{"compound": "zinc-blende GaAs", "system": "complex formed by As on the Ga site and a Ga vacancy, charge -2, spin 1/2, about Cs symmetry, nucleus: As with 3 Ga at 2.47 to 2.51 Å and 1 As at 2.54 Å, 4.19 Å from the atom with the most spin, mean of 2 alike", "method": "r²SCAN on HSE06 geometries", "quadrupole coupling eQVzz/h of ⁷⁵As [MHz]": 113, "net spin on the atom (in its Voronoi cell) [electrons]": 0.148}